neutral Sc atom interacting with a neutral Ga atom in vacuum, state: lowest found, energy reference: free atoms by scalar-relativistic CCSD(T) (remark: not checked against measurements) => interaction potential at an internuclear distance of 1.8 Å 3.971 eV, interaction potential at an internuclear distance of 2 Å 1.616 eV, interaction potential at an internuclear distance of 2.2 Å 0.136 eV, interaction potential at an internuclear distance of 2.4 Å -0.574 eV
neutral Ge atom interacting with a neutral Se atom in vacuum, state: lowest found, energy reference: free atoms by scalar-relativistic Hartree-Fock (remark: not checked against measurements) => interaction potential at an internuclear distance of 1.2 Å 48.30 eV, interaction potential at an internuclear distance of 1.3 Å 30.59 eV, interaction potential at an internuclear distance of 1.4 Å 18.62 eV, interaction potential at an internuclear distance of 1.5 Å 10.53 eV, interaction potential at an internuclear distance of 1.6 Å 5.131 eV, interaction potential at an internuclear distance of 1.8 Å -0.584 eV
neutral Al atom interacting with a neutral Se atom in vacuum, state: lowest found, energy reference: free atoms by scalar-relativistic LDA (remark: not checked against measurements) => interaction potential at an internuclear distance of 0.2 Å 8410.3 eV, interaction potential at an internuclear distance of 0.25 Å 5265.5 eV, interaction potential at an internuclear distance of 0.3 Å 3435.2 eV, interaction potential at an internuclear distance of 0.35 Å 2323.4 eV, interaction potential at an internuclear distance of 0.4 Å 1633.3 eV, interaction potential at an internuclear distance of 0.45 Å 1190.6 eV
neutral Sb atom interacting with a neutral W atom in vacuum, state: lowest found, energy reference: free atoms by scalar-relativistic MP2 (remark: not checked against measurements; lacks spin-orbit coupling, which matters here) => interaction potential at an internuclear distance of 1.8 Å 7.320 eV, interaction potential at an internuclear distance of 2 Å 0.894 eV, interaction potential at an internuclear distance of 2.2 Å -1.482 eV, interaction potential at an internuclear distance of 2.4 Å -2.122 eV
neutral N atom interacting with a neutral P atom in vacuum, state: lowest found, energy reference: free atoms by scalar-relativistic ωB97M-V (remark: not checked against measurements) => interaction potential at an internuclear distance of 0.1 Å 7978.4 eV, interaction potential at an internuclear distance of 0.125 Å 5607.9 eV, interaction potential at an internuclear distance of 0.15 Å 4151.7 eV, interaction potential at an internuclear distance of 0.2 Å 2515.5 eV, interaction potential at an internuclear distance of 0.25 Å 1631.4 eV, interaction potential at an internuclear distance of 0.3 Å 1093.2 eV
neutral Cr atom interacting with a neutral Ta atom in vacuum, state: lowest found, energy reference: free atoms by scalar-relativistic CCSD(T) (remark: not checked against measurements) => interaction potential at an internuclear distance of 0.4 Å 4376.5 eV, interaction potential at an internuclear distance of 0.45 Å 3037.9 eV, interaction potential at an internuclear distance of 0.5 Å 2165.0 eV, interaction potential at an internuclear distance of 0.6 Å 1167.8 eV, interaction potential at an internuclear distance of 0.7 Å 648.0 eV, interaction potential at an internuclear distance of 0.8 Å 361.1 eV
neutral H atom interacting with a neutral Se atom in vacuum, state: lowest found, energy reference: free atoms by scalar-relativistic Hartree-Fock (remark: not checked against measurements) => interaction potential at an internuclear distance of 0.25 Å 439.9 eV, interaction potential at an internuclear distance of 0.3 Å 288.8 eV, interaction potential at an internuclear distance of 0.35 Å 200.2 eV, interaction potential at an internuclear distance of 0.4 Å 145.1 eV, interaction potential at an internuclear distance of 0.45 Å 108.4 eV, interaction potential at an internuclear distance of 0.5 Å 82.58 eV
neutral P atom interacting with a neutral Ar atom in vacuum, state: lowest found, energy reference: free atoms by scalar-relativistic r²SCAN (remark: not checked against measurements) => interaction potential at an internuclear distance of 0.15 Å 9680.5 eV, interaction potential at an internuclear distance of 0.2 Å 5570.9 eV, interaction potential at an internuclear distance of 0.25 Å 3512.3 eV, interaction potential at an internuclear distance of 0.3 Å 2400.5 eV, interaction potential at an internuclear distance of 0.35 Å 1740.9 eV, interaction potential at an internuclear distance of 0.4 Å 1243.4 eV